Computed values

Task: estimate the BEEF-vdW on rev-vdW-DF2 geometries result for an ordered monolayer of the phosphonic acid C12H27O3P (R-PO(OH)2 → RPO3H* + ½ H2, R = dodecyl) on adsorbate-free Pd(111) surface (Γ = 4.36 molecules nm⁻², 2/cell) (remark: not checked against measurements; r2SCAN+rVV10's magnetism here may be an artefact).
Answer: substrate work function before coating 5.48 eV

Task: estimate the r2SCAN result for an additional iron atom in the amorphous Al$_2$O$_3$ matrix (for q = +3, averaged over cells with only the lowest-energy site of each counted) (remark: a learned potential made the glass).
Answer: Fe Bader charge 1.82 e and net magnetic moment (spin) 5 Bohr magnetons

Task: estimate the result of a mean-field microkinetic model on optB88-vdW//rev-vdW-DF2 (worse than guessing on published processes) for thermal ALD of Ni on Ni(111) using Ni(CO)₄ and (CH₃)₂NNH₂ (doses: 10 Pa for 2 s then 100 Pa for 10 s, with 5 s purges) (remark: this model missed its lab check; the model has no sink for the precursor's carbon, so any that stays limits growth; unlimited, CVD-like growth from an endless supply of gas, with solid C favoured).
Answer: net growth per cycle (GPC) of Ni at 100 °C 9.5 atoms/nm², net growth per cycle (GPC) of Ni at 200 °C 4000 atoms/nm², net growth per cycle (GPC) of Ni at 300 °C 160000 atoms/nm² and net growth per cycle (GPC) of Ni at 400 °C 160000 atoms/nm²

Task: estimate the r2SCAN on HSE06 geometries result for a nearest-neighbor Zr$_{\mathrm{Al}}$–Y$_{\mathrm{Al}}$ pair in wurtzite AlN (charge 0, spin 1/2, about Cs symmetry, nucleus: Zr with 5 N at 2.05 to 2.72 Å, part of the defect and with the most spin) (remark: hardly checked against measurements for such a metal; much of the isotropic part may be the PAW potential's error; the isotropic part is numerically unsure by about 3 MHz; the orbital term is left out, and may be large; the isotropic part lacks core polarization; in a test radical the isotropic part was over 25% off the all-electron value).
Answer: isotropic hyperfine parameter a for zirconium-91 39.5 MHz

Q: What does PBE0-D3(BJ)//ωB97X-D3(BJ) give for gaseous MnH (name: manganese monohydride) (remark: a ground state's spin is unsure)?
A: The electron affinity E(optimized neutral) − E(optimized anion) is 0.69 eV.

Task: estimate the HSE06 result for O_i near the a-Al$_2$O$_3$/a-SiO$_2$ interface (on the a-SiO$_2$ side, 5.5 Å from interface 1, bonds to Si: 2 at charge +1, 2 at charge -2) (remark: one site in one model; the defect moves or rebonds away from this site; not converged with the cell's size; this method missed its lab check).
Answer: (+1/0) charge transition level above the VBM of amorphous Al$_2$O$_3$ 0.67 eV, (+1/0) charge transition level below the CBM of amorphous Al$_2$O$_3$ 4.77 eV, (+1/0) charge transition level above the VBM of amorphous SiO$_2$ 1.18 eV and (+1/0) charge transition level below the CBM of amorphous SiO$_2$ 6.29 eV

Q: What does ωB97X-D3(BJ) give for the gas-phase formation of PtClF$_5$ and BCl$_2$F from PtF$_6$ and BCl$_3$ via ligand exchange?
A: The transition-state entropy at 298 K and 1 bar relative to the separated reactants, triplet path, step 1 of 2 is -134.0 J/(mol K) and the zero-point vibrational energy contribution to the TS enthalpy for step 1 of 2 relative to the separated reactants, triplet path is -0.7 kJ mol⁻¹.

Task: estimate the r2SCAN on r2SCAN+rVV10 geometries result for As-doped HfS$_2$ (P3̅m1), 2.08% As_S, 6.2×10²⁰ cm⁻³ (layered crystal in bulk form, neutral dopant superlattice, r2SCAN+rVV10 cell parameters of the undoped host, SOC excluded) (remark: not checked against measurements).
Answer: calculated band gap of the pristine host 1.388 eV and calculated HOMO–LUMO gap of the doped supercell over the sampled k-points 0.305 eV